Compound & Space group & Case & Theory & Remark & Energy of formation [eV] \\
\hline
Y3PdZn3Si2 & P31m & neutral Y vacancy (V_Y), 27-atom supercell, elemental reference states & LDA & doubtful: it includes the strain energy of another functional's geometry & 4.1 \\
PtPd3In4 & R3 & neutral Pd antisite on the In site (Pd_In) (next to 6 In, 6 Pd and 1 Pt), 32-atom supercell, elemental reference states & PET-OMAD-S (machine-learned potential) & - & 0.9 \\
MgCu5Ga2 & P4/mmm & neutral O interstitial defect (O_i), 32-atom supercell, elemental reference states & HSE06 & doubtful: it includes the strain energy of another functional's geometry & -1.2 \\
Ba2LaPd4Sn3 & P-4m2 & neutral Sn interstitial, 30-atom cell, from the pure elements & r2SCAN+SOC & doubtful: it includes the strain energy of another functional's geometry & 1.1 \\
RbAgBr3 & I4/m & neutral Ag vacancy (V_Ag) (site 1 of 2), 30-atom supercell, elemental reference states & r2SCAN & - & 1.7 \\
MgZnO2 & P2/m & neutral O vacancy (V_O) (next to 5 Mg and 1 Zn), 32-atom supercell, elemental reference states & r2SCAN+D4 & - & 6.6 \\
Mg2MnGaN4 & Pmn21 & neutral N vacancy (site 2 of 3), 32-atom cell, from the pure elements & PBEsol & - & 1.9 \\
ScHf3Ir12 & P4/mmm & neutral Ir vacancy (V_Ir) (site 4 of 5), 32-atom supercell, elemental reference states & HSE06 & doubtful: it includes the strain energy of another functional's geometry & 2.9 \\
Sr3HfAl2O9 & P-3m1 & neutral Sr vacancy (V_Sr) (site 1 of 2), 45-atom supercell, elemental reference states & r2SCAN & - & 10.1 \\
Mg6In2Ga & P-62m & neutral C interstitial defect (C_i), 27-atom supercell, elemental reference states & PBEsol & doubtful & 2.1 \\
Al8P6AsSb & Amm2 & neutral Al vacancy (V_Al) (next to 4 P), 32-atom supercell, elemental reference states & HSE06 & doubtful: it includes the strain energy of another functional's geometry & 6.1 \\
CoPtNi2Al4 & I4/mmm & neutral Co antisite on the Pt site (Co_Pt), 32-atom supercell, elemental reference states & PET-OMat-S (machine-learned potential) & - & 0.6 \\
Sr2Ir3AgSn4 & P-4m2 & neutral Ir antisite on the Sn site (Ir_Sn) (site 2 of 3), 30-atom supercell, elemental reference states & PBEsol & - & 1.8 \\
ZrTi6Sn4 & R-3m & neutral interstitial Sn (Sn_i), 33-atom supercell, elemental reference states & PET-OMat-S (machine-learned potential) & - & 3.4 \\
K4GaBr5 & I4 & neutral Br vacancy (V_Br) (6-fold site), 30-atom supercell, elemental reference states & PBEsol & - & 3.8 \\
Al5As3Sb2 & R3m & neutral Al antisite on the Sb site (Al_Sb) (site 2 of 2), 40-atom supercell, elemental reference states & optB86b-vdW & doubtful: it includes the strain energy of another functional's geometry & 1.8 \\
BaLaZnNbO6 & P1 & neutral O vacancy (V_O) (site 2 of 6), 40-atom supercell, elemental reference states & r2SCAN+rVV10 & - & 5.7 \\
CaLaPd5As2 & P4/mmm & neutral interstitial Pd (Pd_i), 36-atom supercell, elemental reference states & OFR2 & doubtful: it includes the strain energy of another functional's geometry & 1.2 \\
Si4GeSn3 & Cmm2 & neutral Si vacancy (V_Si) (next to 1 Ge, 2 Si and 1 Sn), 32-atom supercell, elemental reference states & rev-vdW-DF2 & doubtful: it includes the strain energy of another functional's geometry & 0.7 \\
Si2C3 & Cm & neutral Si vacancy (V_Si) (site 4 of 4), Si-rich environment, 50 atoms per supercell & PET-OMat-S+D3(BJ) (machine-learned potential) & - & 5.4 \\
Ti4AlAsN2 & P-6m2 & neutral N vacancy (V_N), 32-atom supercell, elemental reference states & SG4 & doubtful: it includes the strain energy of another functional's geometry & 4.5 \\
In2GaP3 & Cm & neutral In vacancy (V_In) (site 3 of 4), 36-atom supercell, elemental reference states & HSE06 & doubtful: it includes the strain energy of another functional's geometry & 5.1 \\
Mg14YSn & P-6m2 & neutral Sn antisite on the Mg site (Sn_Mg) (next to 12 Mg), 32-atom supercell, elemental reference states & HSE06 & doubtful: it includes the strain energy of another functional's geometry & -0.2 \\
MgGa12 & Im-3 & neutral H interstitial, 26-atom cell, Mg-rich & PET-MAD-S 1.6 (machine-learned potential) & - & 1.1 \\
In2Ga3BAs6 & Pmm2 & neutral Ga antisite on the In site (Ga_In) (site 1 of 2), 24-atom supercell, elemental reference states & MACE-MPA-0 (machine-learned potential) & - & -0.3 \\
B1 indium(III) nitride & - & neutral F interstitial defect (F_i), 32-atom supercell, elemental reference states & SevenNet-l3i5 (machine-learned potential) & - & 0.2 \\
NbMo11Al4 & I-42m & neutral Nb antisite on the Mo site (Nb_Mo) (site 1 of 3), 32-atom supercell, elemental reference states & SOGGA11 & doubtful: it includes the strain energy of another functional's geometry & -0.1 \\
Y5AgCu2 & I4/mcm & neutral Cu antisite on the Y site (Cu_Y) (12-fold site), 32-atom supercell, elemental reference states & r2SCAN+D3(BJ) & - & 1.0 \\
Al5P2Sb3 & R3m & neutral P vacancy (V_P) (site 1 of 2), 70-atom supercell, elemental reference states & r2SCAN & doubtful & 4.1 \\
Ca2Cu3Ge & P63/mmc & neutral Ca vacancy, 36-atom cell, from the pure elements & PET-OMat-S (machine-learned potential) & - & 1.2 \\
Cu3NbS3Se & R3m & neutral S vacancy (V_S), 32-atom supercell, elemental reference states & MACE-MPA-0 (machine-learned potential) & - & 3.1 \\
AgNi5Te8 & I-4m2 & neutral Ag antisite on the Ni site (Ag_Ni) (4-fold site), 28-atom supercell, elemental reference states & PBEsol & - & 0.3 \\